First-principles data

crystal & space group & functional & calculated band-gap energy [eV] \\
\hline
Ca(N2H4)2(BH4)2 & C2/m & HSE & 7.24 \\
VMoCo$_{6}$ & P$\bar{6}$m2 & r²SCAN & 0.00 \\
SrHI$_{2}$ & C2/m & HSE & 4.84 \\
Co$_{2}$TaSe$_{3}$ & P2$_{1}$/m & HSE & 0.11 \\
SrSn$_{4}$Se$_{8}$ & R$\bar{3}$m & HSE & 0.00 \\
Ag$_{2}$PdO$_{2}$ & C2/m & HSE & 1.57 \\
Rb$_{3}$Ge$_{2}$Br$_{5}$Cl$_{2}$ & I4/mmm & r2SCAN+rVV10 & 0.98 \\
Rb$_{2}$BaPaSe$_{4}$ & P2/m & HSE & 2.32 \\